Task: estimate the HSE result for an O vacancy near the interface of nitrided SiO2 on 4H-SiC(11-20) (layer: amorphous SiO2, distance from interface 1: 4.6 Å, bonded atoms: 2 Si) (remark: one site in one model; one charge is only metastable; this method missed its lab check; includes rebonding).
Answer: mass-weighted displacement ΔQ between the charge states (+2/0) 17.9 amu^½ Å